When AlGe (Pnnm, orthorhombic) is calculated with DFT (r2SCAN), the ρ is 3.86 g/cm³ and the cohesion energy is 3.69 eV atom⁻¹.
When Ti₄O (R3̄, rhombohedral) is calculated with DFT (r2SCAN), the ρ is 4.80 g/cm³, the decomposition energy (negative if stable) is 7 meV/atom, the cohesion energy is 5.54 eV atom⁻¹ and the total density of states (TDOS) at EF is 0.38 per eV per atom.
We ran r²SCAN+rVV10 on La₅GeTe₄ (I4/m, tetragonal) and found that its ρ is 6.39 g/cm³, its decomposition energy (negative if stable) is 7 meV/atom, its cohesion energy is 5.26 eV atom⁻¹ and its total density of states (TDOS) at EF is 0.53 per eV per atom.
We ran DFT (r2SCAN) on Ru₁₆C (P3̄m1, trigonal) (spin-unpolarized) and found that its ρ is 12.09 g/cm³, its cohesion energy is 6.27 eV atom⁻¹ and its total density of states (TDOS) at EF is 0.795 per eV per atom.
When Mn₂FeSn (Imm2, orthorhombic) is calculated with DFT (r2SCAN), the ρ is 7.70 g/cm³, the decomposition energy (negative if stable) is 58 meV/atom, the cohesion energy is 3.58 eV atom⁻¹ and the total density of states (TDOS) at EF is 0.49 per eV per atom.
When La2Ni3 (P21/c) (no spin) is calculated with DFT (r2SCAN), the ρ is 7.94 g/cm³, the cohesion energy is 4.63 eV atom⁻¹ and the total density of states (TDOS) at EF is 0.856 per eV per atom.
When Ba₇PbGa₃₂O₅₆ (C2, monoclinic) is calculated with DFT (r2SCAN), the ρ is 4.98 g/cm³, the decomposition energy (negative if stable) is 25 meV/atom and the cohesion energy is 5.03 eV atom⁻¹.
We ran DFT (r2SCAN) on Ba₃Si₂As₄ (C2/c, monoclinic) and found that its ρ is 4.61 g/cm³, its decomposition energy (negative if stable) is -14 meV/atom and its cohesion energy is 3.98 eV atom⁻¹.
When Sc₃Sb₂Se (Immm, orthorhombic) is calculated with r²SCAN+rVV10, the ρ is 5.39 g/cm³, the decomposition energy (negative if stable) is 17 meV/atom, the cohesion energy is 4.86 eV atom⁻¹ and the total density of states (TDOS) at EF is 0.36 per eV per atom.
When YAgSn (P63mc) is calculated with r²SCAN+rVV10, the ρ is 7.45 g/cm³, the decomposition energy (negative if stable) is -79 meV/atom, the cohesion energy is 4.35 eV atom⁻¹ and the total density of states (TDOS) at EF is 0.13 per eV per atom.
We ran DFT (r2SCAN) on Ti₃AlC₄ (Pm3̄m, cubic) and found that its ρ is 4.52 g/cm³, its decomposition energy (negative if stable) is 233 meV/atom, its cohesion energy is 6.56 eV atom⁻¹ and its total density of states (TDOS) at EF is 0.35 per eV per atom.
We ran DFT (PBEsol) on NiAs-type TiSb and found that its ρ is 6.61 g/cm³, its decomposition energy (negative if stable) is 61 meV/atom and its total density of states (TDOS) at EF is 0.94 per eV per atom.
When NaBi₅Ta₄O₁₈ (Cm, monoclinic) is calculated with r²SCAN+rVV10, the ρ is 9.32 g/cm³, the decomposition energy (negative if stable) is -5 meV/atom and the cohesion energy is 5.85 eV atom⁻¹.
We ran DFT (r2SCAN) on Y2MnCo2 (Cmce) and found that its ρ is 6.12 g/cm³, its decomposition energy (negative if stable) is 75 meV/atom, its cohesion energy is 4.25 eV atom⁻¹ and its total density of states (TDOS) at EF is 0.70 per eV per atom.
We ran DFT (r2SCAN) on IrIn₃ (Pnma, orthorhombic) and found that its ρ is 10.66 g/cm³, its decomposition energy (negative if stable) is -24 meV/atom, its cohesion energy is 3.85 eV atom⁻¹ and its total density of states (TDOS) at EF is 0.37 per eV per atom.
We ran DFT (r2SCAN) on SrMgSn (Pnma, orthorhombic) and found that its ρ is 4.31 g/cm³, its decomposition energy (negative if stable) is -76 meV/atom, its cohesion energy is 2.92 eV atom⁻¹ and its total density of states (TDOS) at EF is 0.02 per eV per atom.
When Pd₁₇In₄Se₄ (I4/m, tetragonal) is calculated with DFT (r2SCAN), the ρ is 10.23 g/cm³, the decomposition energy (negative if stable) is 22 meV/atom, the cohesion energy is 4.00 eV atom⁻¹ and the total density of states (TDOS) at EF is 0.50 per eV per atom.
We ran DFT (r2SCAN) on TiSi2 (P6422) and found that its ρ is 4.12 g/cm³, its decomposition energy (negative if stable) is 38 meV/atom, its cohesion energy is 5.18 eV atom⁻¹ and its total density of states (TDOS) at EF is 0.39 per eV per atom. When TiSi2 (C54, Fddd) is measured, the density is 4.04 g/cm³.
When In₁₅AlSb₁₆ (Cm, monoclinic) is calculated with r²SCANh, the ρ is 5.58 g/cm³ and the decomposition energy (negative if stable) is 11 meV/atom.
When HfTa₅Mo₆ (Immm, orthorhombic) is calculated with DFT (r2SCAN), the ρ is 13.63 g/cm³, the decomposition energy (negative if stable) is 36 meV/atom, the cohesion energy is 6.81 eV atom⁻¹ and the total density of states (TDOS) at EF is 0.84 per eV per atom.
We ran DFT (r2SCAN) on beta-Zn₂V₂O₇ (C2/m, monoclinic) and found that its ρ is 4.30 g/cm³, its decomposition energy (negative if stable) is 23 meV/atom and its cohesion energy is 5.15 eV atom⁻¹.
We ran DFT (r2SCAN) on In₃AsP₂ (Cc, monoclinic) and found that its ρ is 5.00 g/cm³, its decomposition energy (negative if stable) is 3 meV/atom and its cohesion energy is 3.19 eV atom⁻¹.
When Zn₂Ge₂As₃P (C2, monoclinic) is calculated with DFT (r2SCAN), the ρ is 5.06 g/cm³, the decomposition energy (negative if stable) is 3 meV/atom and the cohesion energy is 3.08 eV atom⁻¹.
When Cu₂HgGeTeS₃ (Cm, monoclinic) is calculated with DFT (r2SCAN), the ρ is 5.91 g/cm³, the decomposition energy (negative if stable) is 73 meV/atom and the cohesion energy is 3.20 eV atom⁻¹.
When V₄SiC₂ (P6₃/mmc, hexagonal) is calculated with DFT (r2SCAN), the ρ is 5.54 g/cm³, the decomposition energy (negative if stable) is 86 meV/atom, the cohesion energy is 6.09 eV atom⁻¹ and the total density of states (TDOS) at EF is 0.51 per eV per atom.
We ran DFT (r2SCAN) on Ni₃Ga₇ (Im3̄m, cubic) and found that its ρ is 7.55 g/cm³, its decomposition energy (negative if stable) is 30 meV/atom, its cohesion energy is 3.68 eV atom⁻¹ and its total density of states (TDOS) at EF is 0.21 per eV per atom.
We ran DFT (r2SCAN) on FeGa (Pm3̄m, cubic) (spin-unpolarized) and found that its ρ is 8.96 g/cm³, its cohesion energy is 3.52 eV atom⁻¹ and its total density of states (TDOS) at EF is 1.587 per eV per atom.
We ran r²SCAN+rVV10 on Li₂FeI₄ (P4̄2m, tetragonal) and found that its ρ is 4.01 g/cm³, its decomposition energy (negative if stable) is 45 meV/atom and its cohesion energy is 2.88 eV atom⁻¹.
When HgGa₄P₄Se (R3m, rhombohedral) is calculated with DFT (r2SCAN), the ρ is 5.22 g/cm³, the decomposition energy (negative if stable) is 29 meV/atom and the cohesion energy is 3.23 eV atom⁻¹.
We ran r²SCANh on MgPtBi (F-43m) and found that its ρ is 10.62 g/cm³ and its decomposition energy (negative if stable) is -1 meV/atom.
We ran hybrid DFT (HSE06) on Nb₃N₂ (Immm, orthorhombic) and found that its ρ is 8.38 g/cm³ and its decomposition energy (negative if stable) is 107 meV/atom.
When HgGa4As4Se (R3m) is calculated with DFT (r2SCAN), the ρ is 5.97 g/cm³, the decomposition energy (negative if stable) is 14 meV/atom and the cohesion energy is 2.98 eV atom⁻¹.